a W vacancy near the interface of amorphous HfO2 on monolayer WS2, 3.1 Å into the monolayer WS2 from interface 2, at a site bonded to 6 S / r²SCAN+rVV10 (remark: one site in one model; a metastable level in HSE06; not converged with the cell's size; the same calculation in HSE06 missed its lab check) / (+2/0) charge transition level above the VBM of monolayer WS2 0.34 eV